Computed values

When orthorhombic WMoSi (#59) is calculated with optB88-vdW, the mean density of states in a window of roughly ±0.2 eV centred on E<sub>F</sub> is 0.495 states/eV per atom. When monoclinic Ca<sub>5</sub>MgLa<sub>4</sub> (#10) is calculated with r2SCAN, the speed of sound (shear waves, polycrystal) is 1.629 km s⁻¹ and the Debye temperature from elastic constants is 160.6 K. We ran HSE06 on CdSe (Fm-3m) (+2% biaxial strain in the (001) plane, other dimensions held) (remark: doubtful) and found that its computed E<sub>gap</sub> is 0.49 eV. As measured, unstrained CdSe (hexagonal (α)) has a band gap of 1.7 eV (direct). We ran r2SCAN on trigonal LuInGa<sub>2</sub>N<sub>4</sub> (#156) and found that its cell volume per atom is 13.7 A^3/atom. We ran TASK on GaAl5Sb6 (Pmm2) and found that its computed E<sub>gap</sub> is 1.79 eV. When Hg3ZnS3Te (Pm) (on the lattice of Cd3ZnS3Te) is calculated with SevenNet-0 (machine-learned potential) (remark: without LO-TO splitting), the highest phonon wavenumber at q = 0 (without LO–TO splitting) is 263 1/cm. When monoclinic In<sub>3</sub>Al<sub>3</sub>P<sub>5</sub>Sb (#8) is calculated with PET-OMat-S (machine-learned potential), the lowest q = 0 optical phonon frequency ν<sub>opt</sub> (minus sign if imaginary) is 47.24 1/cm. When tetragonal Ru<sub>2</sub>IrNi<sub>2</sub>Al<sub>5</sub> (#99) (-1.5% [100] uniaxial strain) is calculated with r2SCAN, the dimensionless electron–phonon coupling λ<sub>el</sub>-ph is 0.255 and the electronic mean free path at T = 300 K is 13.86 nm.